TiO2:Sn (rutile, 1 Sn_Ti in 8 f.u.), epitaxial (001) film, 0% misfit strain, C2/m phase, ideal rutile frame with a ≤ b | DFT-LDA (remark: the same calculation in r2SCAN+rVV10 missed its lab check; r2SCAN+rVV10 missed a lab check of how strain shifts anatase's soft mode; undoped rutile TiO2 comes out much too soft) | soft-mode frequency along a: 34 cm-1 | soft-mode frequency along b: 34 cm-1 | soft-mode frequency along c: 93 cm-1 | soft-mode share of the ionic permittivity along a: 0.69 | soft-mode share of the ionic permittivity along b: 0.69 | soft-mode share of the ionic permittivity along c: 0.53
wurtzite GaN containing 8.33 at.% lanthanum relative to total cations, (0001) film under -3% biaxial strain, one quasirandom Ga44La4N48 supercell, lowest of the unconstrained polarization-reversal paths found, 48 f.u. reversed | GGA-PBEsol (remark: not checked against measurements) | switching barrier: 88.3 meV per formula unit
tantalum (Im-3m) | RPBE on rescaled r2SCAN geometries (remark: not checked against measurements) | bulk ballistic conductance per area at 300 K (along [001]): 1.74 ×10¹⁵ S/m²
oxidation of the Ge–Si bond in the SiGe cluster model GeH(OH)2-SiH3 by H2O2 in aqueous solution, 3 extra explicit H2O, [etchant] = 1 M, multistep oxidation pathway | ωB97M-V/C-PCM//B3LYP-D4 (remark: this method missed its lab check; ωB97M-V's barriers for Ge and SiGe are far above those from measured etch rates) | Gibbs energy barrier at 25 °C (largest rise from the reactants or any minimum reached first): 86.6 kJ/mol | log10 of the Eyring rate per bond in s⁻¹ (25 °C, 1 mol/L of etchant): -2.4